Calculated properties

Mg3Y2Lu (space group P4/mmm) / MACE-MPA-0 (machine-learned potential) / E_f: -0.1 eV per atom
CNPt2Zr4 (space group No. 164) / PBEsol / E_f: -1.1 eV per atom